Simulation summary

DD-RSH-CAM run on 2H-WSe2, Ni interstitial (Ni_{i}) (remark: this charge state isn't settled) finished: nearest-neighbour Ni–Se distance, charge state +2 = 2.53 Å, nearest-neighbour Ni–Se distance, charge state +1 = 2.30 Å, nearest-neighbour Ni–Se distance, charge state 0 = 2.31 Å